Calculated properties

compound & system & method & remark & result \\
\hline
amorphous ternary oxide containing indium and gallium in a mole ratio of 1 to 5 & O atom (bonded to 3 Ga; 2.73 Å from the defect) at an O vacancy (charge 0; the missing O was bonded to 3 Ga; nearest metals Ga at 1.5 Å, Ga at 1.5 Å, Ga at 3.4 Å, Ga at 3.7 Å and Ga at 3.7 Å) & DFT-r2SCAN & not checked against measurements; a learned potential made the glass; includes a lasting rearrangement of the glass; with the core hole its sign may differ & initial-state chemical shift of the O 1s binding energy from its mean in the defect-free film 0.14 eV; change in the atom's initial-state O 1s binding energy on introducing the defect -0.37 eV \\
amorphous In-Ga oxide (In:Ga = 1:1) & O atom (bonded to 1 In and 2 Ga; 3.99 Å from the defect) at an O vacancy with one H 3.7 Å away (charge -1; as H on metal; the missing O was bonded to 1 In and 2 Ga; the metals nearest to the vacant site are In at 1.5 Å, In at 2.0 Å, In at 2.4 Å, In at 3.3 Å and Ga at 3.3 Å) & DFT-r2SCAN & not checked against measurements; a learned potential made the glass; it may ionize in a larger cell; metals trap two of the electrons, and in HSE06 such forms are almost never as stable as charge +1; without the cell's charged background, about 0.2 eV higher per unit of positive charge; with the core hole its sign may differ & initial-state chemical shift of the O 1s binding energy from its mean in the defect-free film 0.84 eV; change in the atom's initial-state O 1s binding energy on introducing the defect -0.01 eV \\
amorphous InGaZnO_x (In/Ga/Zn molar ratio 1/2/1) & O atom (bonded to 2 Ga and 1 Zn; 2.73 Å from the defect) at an O vacancy holding one H (charge -1; as H on metal; the missing O was bonded to 2 In, 1 Ga and 1 Zn; nearest metals Zn at 1.9 Å, In at 2.3 Å, In at 2.3 Å, Ga at 2.5 Å and In at 3.4 Å) & DFT-r2SCAN & not checked against measurements; a learned potential made the glass; it may ionize in a larger cell; metals trap two of the electrons, and in HSE06 such forms are almost never as stable as charge +1; without the cell's charged background, about 0.2 eV higher per unit of positive charge; with the core hole its sign may differ & initial-state chemical shift of the O 1s binding energy from its mean in the defect-free film 0.09 eV; change in the atom's initial-state O 1s binding energy on introducing the defect 0.21 eV \\
melt-quenched amorphous InGaZnO4 (quench rate 270 K/ps) & O atom (bonded to 3 In and 1 Ga; to 2 In and 1 Ga without the defect; 3.63 Å from the defect) at an O vacancy with one H 3.6 Å away (charge -1; as H on metal; the missing O was bonded to 2 In and 1 Ga; the metals nearest to the vacant site are Zn at 1.5 Å, In at 1.9 Å, Zn at 2.1 Å, Zn at 2.6 Å and Ga at 3.0 Å) & DFT-r2SCAN & not checked against measurements; a learned potential made the glass; metals trap two of the electrons, and in HSE06 such forms are almost never as stable as charge +1; includes a lasting rearrangement of the glass; without the cell's charged background, about 0.2 eV higher per unit of positive charge; with the core hole its sign may differ & initial-state chemical shift of the O 1s binding energy from its mean in the defect-free film 0.31 eV; change in the atom's initial-state O 1s binding energy on introducing the defect 0.16 eV \\
amorphous ternary oxide containing gallium and zinc in a mole ratio of 1 to 1 & O atom (bonded to 1 Ga and 2 Zn; 3.05 Å from the defect) at interstitial H (charge -1; as H on metal; nearest metals Zn at 1.6 Å, Zn at 1.8 Å, Ga at 3.1 Å, Ga at 3.1 Å and Zn at 3.3 Å) & DFT-r2SCAN & not checked against measurements; a learned potential made the glass; usually not the lowest form at this charge; without the cell's charged background, about 0.2 eV higher per unit of positive charge; with the core hole its sign may differ & initial-state chemical shift of the O 1s binding energy from its mean in the defect-free film -0.63 eV; change in the atom's initial-state O 1s binding energy on introducing the defect -0.17 eV \\
amorphous Ga2O3 & O atom (neighbours Ga at 1.81 Å (which has 4 O), Ga at 1.91 Å (6 O), Ga at 1.95 Å (5 O)), defect-free, quenched sample 5 & DFT-r2SCAN & not checked against measurements; a learned potential made the glass & initial-state chemical shift of the O 1s binding energy from its mean in the defect-free film -0.12 eV \\
amorphous InGaZnO_x (In/Ga/Zn molar ratio 4/1/1) & O atom (bonded to 4 In; 3.57 Å from the defect) at an O vacancy (charge +2; the missing O was bonded to 3 In and 1 Ga; nearest metals Ga at 2.3 Å, In at 2.6 Å, In at 2.6 Å, In at 2.6 Å and Zn at 2.7 Å) & DFT-r2SCAN & not checked against measurements; a learned potential made the glass; without the cell's charged background, about 0.2 eV higher per unit of positive charge; with the core hole its sign may differ & initial-state chemical shift of the O 1s binding energy from its mean in the defect-free film 0.02 eV; change in the atom's initial-state O 1s binding energy on introducing the defect 0.20 eV \\
amorphous InGaZnO_x (In/Ga/Zn molar ratio 1/3/6) & O atom (bonded to 1 In, 1 Ga and 1 Zn; 3.60 Å from the defect) at an O vacancy (charge 0; the missing O was bonded to 1 In, 1 Ga and 2 Zn; nearest metals In at 1.6 Å, Ga at 1.9 Å, Zn at 2.1 Å, Zn at 2.1 Å and Zn at 3.5 Å) & DFT-r2SCAN & not checked against measurements; a learned potential made the glass; with the core hole its sign may differ & initial-state chemical shift of the O 1s binding energy from its mean in the defect-free film 0.19 eV; change in the atom's initial-state O 1s binding energy on introducing the defect 0.07 eV \\
amorphous InGaZnO_x (In/Ga/Zn molar ratio 1/1/4) & O atom (bonded to 1 Ga and 3 Zn; to 1 Ga and 2 Zn without the defect; 3.11 Å from the defect) at an O vacancy holding one H (charge +1; as H on metal; the missing O was bonded to 1 In and 2 Zn; nearest metals Zn at 1.7 Å, Zn at 1.7 Å, Zn at 2.8 Å, In at 3.0 Å and In at 3.3 Å) & DFT-r2SCAN & not checked against measurements; a learned potential made the glass; includes a lasting rearrangement of the glass; without the cell's charged background, about 0.2 eV higher per unit of positive charge; with the core hole its sign may differ & initial-state chemical shift of the O 1s binding energy from its mean in the defect-free film -0.33 eV; change in the atom's initial-state O 1s binding energy on introducing the defect 0.16 eV \\
non-crystalline In2O3 & O atom (bonded to 3 In; 3.26 Å from the defect) at interstitial H (charge -1; as a hydroxyl; nearest metals In at 2.5 Å, In at 2.6 Å, In at 2.8 Å, In at 2.9 Å and In at 3.3 Å) & DFT-r2SCAN & not checked against measurements; a learned potential made the glass; it may ionize in a larger cell; metals trap two of the electrons, and in HSE06 such forms are almost never as stable as charge +1; without the cell's charged background, about 0.2 eV higher per unit of positive charge; with the core hole its sign may differ & initial-state chemical shift of the O 1s binding energy from its mean in the defect-free film -0.18 eV; change in the atom's initial-state O 1s binding energy on introducing the defect -0.17 eV \\
amorphous Ga-Zn oxide (Ga:Zn = 1:2) & O atom (bonded to 2 Ga and 2 Zn; 2.52 Å from the defect) at an O vacancy with one H 3.9 Å away (charge -1; as H on metal; the missing O was bonded to 1 Ga and 3 Zn; the metals nearest to the vacant site are Zn at 1.5 Å, Zn at 1.6 Å, Zn at 1.8 Å, Zn at 2.0 Å and Zn at 3.3 Å) & DFT-r2SCAN & not checked against measurements; a learned potential made the glass; metals trap two of the electrons, and in HSE06 such forms are almost never as stable as charge +1; without the cell's charged background, about 0.2 eV higher per unit of positive charge; with the core hole its sign may differ & initial-state chemical shift of the O 1s binding energy from its mean in the defect-free film 0.03 eV; change in the atom's initial-state O 1s binding energy on introducing the defect 0.18 eV \\
amorphous In-Zn oxide (In:Zn = 2:1) & O atom (neighbours Zn at 1.87 Å (which has 4 O), Zn at 1.90 Å (4 O), Zn at 1.92 Å (4 O); 3.44 Å from the defect) at an O vacancy holding one H (charge -1; as H on metal; the missing O was bonded to 3 In; nearest metals In at 1.8 Å, In at 2.0 Å, In at 3.0 Å, In at 3.5 Å and Zn at 3.5 Å) & DFT-r2SCAN & not checked against measurements; a learned potential made the glass; it may ionize in a larger cell; metals trap two of the electrons, and in HSE06 such forms are almost never as stable as charge +1; includes a lasting rearrangement of the glass; without the cell's charged background, about 0.2 eV higher per unit of positive charge; with the core hole its sign may differ & initial-state chemical shift of the O 1s binding energy from its mean in the defect-free film -0.68 eV; change in the atom's initial-state O 1s binding energy on introducing the defect -1.12 eV \\
amorphous In-Ga-Zn oxide (In:Ga:Zn = 1:1:2) & O atom (bonded to 1 In, 1 Ga and 1 Zn; 2.83 Å from the defect) at interstitial H (charge -1; as a hydroxyl; nearest metals Ga at 2.3 Å, Zn at 2.4 Å, In at 3.0 Å, Ga at 3.1 Å and In at 3.1 Å) & DFT-r2SCAN & not checked against measurements; a learned potential made the glass; it may ionize in a larger cell; metals trap two of the electrons, and in HSE06 such forms are almost never as stable as charge +1; without the cell's charged background, about 0.2 eV higher per unit of positive charge; with the core hole its sign may differ & initial-state chemical shift of the O 1s binding energy from its mean in the defect-free film -0.39 eV; change in the atom's initial-state O 1s binding energy on introducing the defect -0.22 eV \\
amorphous Ga-Zn oxide (Ga:Zn = 1:5) & O atom (bonded to 4 Zn; 3.89 Å from the defect) at interstitial H (charge -1; as H on metal; nearest metals Zn at 1.6 Å, Zn at 1.7 Å, Zn at 3.1 Å, Zn at 3.5 Å and Ga at 3.5 Å) & DFT-r2SCAN & not checked against measurements; a learned potential made the glass; usually not the lowest form at this charge; includes a lasting rearrangement of the glass; without the cell's charged background, about 0.2 eV higher per unit of positive charge; with the core hole its sign may differ & initial-state chemical shift of the O 1s binding energy from its mean in the defect-free film -0.29 eV; change in the atom's initial-state O 1s binding energy on introducing the defect 0.02 eV \\
amorphous In-Ga-Zn oxide (In:Ga:Zn = 2:1:1) & O atom (bonded to 2 In and 2 Zn; 3.28 Å from the defect) at an O vacancy (charge +2; the missing O was bonded to 3 In and 1 Zn; nearest metals In at 2.2 Å, In at 2.4 Å, In at 2.4 Å, Zn at 2.9 Å and Ga at 3.5 Å) & DFT-r2SCAN & not checked against measurements; a learned potential made the glass; includes a lasting rearrangement of the glass; without the cell's charged background, about 0.2 eV higher per unit of positive charge; with the core hole its sign may differ & initial-state chemical shift of the O 1s binding energy from its mean in the defect-free film -0.27 eV; change in the atom's initial-state O 1s binding energy on introducing the defect 0.19 eV \\
amorphous ternary oxide containing indium and gallium in a mole ratio of 3 to 1 & O atom (bonded to 2 In and 2 Ga; 3.30 Å from the defect) at interstitial H (charge +1; as a hydroxyl; nearest metals Ga at 2.5 Å, In at 2.6 Å, In at 2.9 Å, In at 3.0 Å and In at 3.1 Å) & DFT-r2SCAN & not checked against measurements; a learned potential made the glass; without the cell's charged background, about 0.2 eV higher per unit of positive charge; with the core hole its sign may differ & initial-state chemical shift of the O 1s binding energy from its mean in the defect-free film 0.61 eV; change in the atom's initial-state O 1s binding energy on introducing the defect 0.36 eV \\
amorphous ternary oxide containing gallium and zinc in a mole ratio of 2 to 1 & O atom (bonded to 3 Ga; 3.17 Å from the defect) at an O vacancy with one H 2.3 Å away (charge -1; as H on metal; the missing O was bonded to 2 Ga and 1 Zn; the metals nearest to the vacant site are Zn at 1.2 Å, Ga at 1.7 Å, Ga at 2.5 Å, Ga at 3.0 Å and Ga at 3.1 Å) & DFT-r2SCAN & not checked against measurements; a learned potential made the glass; metals trap two of the electrons; without the cell's charged background, about 0.2 eV higher per unit of positive charge; with the core hole its sign may differ & initial-state chemical shift of the O 1s binding energy from its mean in the defect-free film 0.16 eV; change in the atom's initial-state O 1s binding energy on introducing the defect -0.47 eV \\
amorphous In-Zn oxide (In:Zn = 1:2) & O atom (bonded to 2 In and 2 Zn; 4.00 Å from the defect) at interstitial H (charge -1; as a hydroxyl; nearest metals Zn at 2.5 Å, Zn at 2.6 Å, Zn at 2.7 Å, Zn at 2.8 Å and Zn at 2.9 Å) & DFT-r2SCAN & not checked against measurements; a learned potential made the glass; it may ionize in a larger cell; metals trap two of the electrons, and in HSE06 such forms are almost never as stable as charge +1; includes a lasting rearrangement of the glass; without the cell's charged background, about 0.2 eV higher per unit of positive charge; with the core hole its sign may differ & initial-state chemical shift of the O 1s binding energy from its mean in the defect-free film 0.05 eV; change in the atom's initial-state O 1s binding energy on introducing the defect 0.14 eV \\
amorphous ternary oxide containing indium and zinc in a mole ratio of 1 to 5 & O atom (bonded to 4 Zn; 3.17 Å from the defect) at interstitial H (charge +1; as a hydroxyl; nearest metals Zn at 2.4 Å, Zn at 2.4 Å, Zn at 2.5 Å, Zn at 2.8 Å and Zn at 2.8 Å) & DFT-r2SCAN & not checked against measurements; a learned potential made the glass; without the cell's charged background, about 0.2 eV higher per unit of positive charge; with the core hole its sign may differ & initial-state chemical shift of the O 1s binding energy from its mean in the defect-free film 0.24 eV; change in the atom's initial-state O 1s binding energy on introducing the defect 0.02 eV \\
amorphous ternary oxide containing indium and zinc in a mole ratio of 5 to 1 & O atom (bonded to 3 In; 3.04 Å from the defect) at an O vacancy (charge +2; the missing O was bonded to 4 In; nearest metals In at 2.2 Å, In at 2.2 Å, In at 2.4 Å, In at 2.4 Å and In at 3.0 Å) & DFT-r2SCAN & not checked against measurements; a learned potential made the glass; without the cell's charged background, about 0.2 eV higher per unit of positive charge; with the core hole its sign may differ & initial-state chemical shift of the O 1s binding energy from its mean in the defect-free film 0.09 eV; change in the atom's initial-state O 1s binding energy on introducing the defect 0.05 eV \\
amorphous ternary oxide containing gallium and zinc in a mole ratio of 5 to 1 & O atom (of a hydroxyl; neighbours Ga at 1.99 Å (which has 5 O), Zn at 2.09 Å (5 O); H at 0.974 Å; 0.97 Å from the defect) at interstitial H (charge -1; as a hydroxyl; nearest metals Ga at 2.5 Å, Ga at 2.5 Å, Ga at 2.5 Å, Zn at 2.6 Å and Ga at 3.2 Å) & DFT-r2SCAN & not checked against measurements; a learned potential made the glass; metals trap two of the electrons; without the cell's charged background, about 0.2 eV higher per unit of positive charge; with the core hole its sign may differ & initial-state chemical shift of the O 1s binding energy from its mean in the defect-free film 0.27 eV; change in the atom's initial-state O 1s binding energy on introducing the defect -0.09 eV \\
amorphous ternary oxide containing indium and zinc in a mole ratio of 1 to 1 & O atom (bonded to 1 In and 2 Zn; 2.75 Å from the defect) at interstitial H (charge +1; as a hydroxyl; nearest metals Zn at 2.3 Å, Zn at 2.3 Å, Zn at 2.6 Å, In at 2.6 Å and In at 2.8 Å) & DFT-r2SCAN & not checked against measurements; a learned potential made the glass; without the cell's charged background, about 0.2 eV higher per unit of positive charge; with the core hole its sign may differ & initial-state chemical shift of the O 1s binding energy from its mean in the defect-free film -0.08 eV; change in the atom's initial-state O 1s binding energy on introducing the defect -0.17 eV \\
amorphous InGaZnO_x (In/Ga/Zn molar ratio 3/1/1) & O atom (bonded to 3 In and 1 Zn; 3.21 Å from the defect) at interstitial H (charge -1; as a hydroxyl; nearest metals Zn at 2.6 Å, In at 2.9 Å, In at 2.9 Å, Ga at 3.0 Å and In at 3.1 Å) & DFT-r2SCAN & not checked against measurements; a learned potential made the glass; it may ionize in a larger cell; metals trap two of the electrons, and in HSE06 such forms are almost never as stable as charge +1; without the cell's charged background, about 0.2 eV higher per unit of positive charge; with the core hole its sign may differ & initial-state chemical shift of the O 1s binding energy from its mean in the defect-free film 0.50 eV; change in the atom's initial-state O 1s binding energy on introducing the defect -0.08 eV \\
amorphous InGaZnO_x (In/Ga/Zn molar ratio 1/4/1) & O atom (bonded to 1 In and 2 Ga; 3.73 Å from the defect) at interstitial H (charge -1; as a hydroxyl; nearest metals Ga at 2.4 Å, Zn at 2.5 Å, Ga at 2.8 Å, In at 2.8 Å and Zn at 3.0 Å) & DFT-r2SCAN & not checked against measurements; a learned potential made the glass; metals trap two of the electrons, and in HSE06 such forms are almost never as stable as charge +1; without the cell's charged background, about 0.2 eV higher per unit of positive charge; with the core hole its sign may differ & initial-state chemical shift of the O 1s binding energy from its mean in the defect-free film 0.16 eV; change in the atom's initial-state O 1s binding energy on introducing the defect -0.14 eV \\